Calculated properties

[HSE06 hybrid DFT] monoclinic HfO2, complex formed by tin on the hafnium site and tungsten on the hafnium site, charge -1, spin 1/2, about C1 symmetry, nucleus: Hf with 7 O at 2.05 to 2.24 Å, 3.4 Å from the atom with the most spin (remark: hardly checked against measurements for such a metal; this charge is never the stable one; may be spin-contaminated; the isotropic part lacks core polarization): ¹⁷⁷Hf HFC principal value Aii (lowest in magnitude) = 14.9 MHz, intermediate-magnitude principal value of the ¹⁷⁷Hf hyperfine tensor = 15.8 MHz, ¹⁷⁷Hf A-tensor eigenvalue of largest magnitude = 16.8 MHz